{"compound": "sodium lanthanum hafnium oxide (NaLaHf2O6)", "space_group": "No. 121", "method": "MACE-MPA-0 (machine-learned potential)", "V/N [Å³ per atom]": 13}